Q: What does RPBE give for LiTaO3 in R3c, #161 (LiNbO3 structure, (0001) biaxial tension, equal in-plane strains, zero out-of-plane normal stress) (remark: past the first instability in r2SCAN)?
A: The in-plane Cauchy stress (σ1 + σ2)/2 under 8% biaxial strain is 8.38 GPa.